First-principles data

Compound & System & Theory & Remark & Minimum Hf–O bond length [angstrom] & Maximum bond distance r_max(Hf–O) [angstrom] & Hf–C bond length to the adsorbate [angstrom] \\
\hline
hydroxylated monoclinic HfO2(001), with 7.6 bridging OH per nm² & surface Hf atom (bonded to 6 O, and to C of the adsorbate; 1.2 Å below the adsorbate-free surface's top heavy atom) beside intact adsorbed HfCp(NMe2)3, coverage 0.95 per nm² & r2SCAN+rVV10 & partly dissociated, with a bond stretched by over 18%; at best metastable, as a reacted form is lower & 1.97 & 2.20 & 2.78 \\